Computed values

NiPd6Zn5 (space group Cmmm) was studied in r²SCAN, where its mean Bader charge (Ni) equals 0.21 e, its mean Bader charge (Pd) equals -0.44 e and its mean Bader charge (Zn) equals 0.48 e.